DFT results

compound; system; theory; remark; surface formation energy (mean of both faces, relative to the crystal and free H2O at 0 K) [J/m²]
freestanding (100)-oriented Hf0.5Zr0.5O2 thin film 6 cation layers thick, cut from the ferroelectric orthorhombic Pca2_1 phase; Ps along c, interleaved Hf and Zr atomic layers, double-sided H2O adsorption, 2 per side per 26 Å² cell; r²SCAN on r²SCAN+rVV10 geometries; the same calculation in r2SCAN+rVV10 missed its lab check; -0.1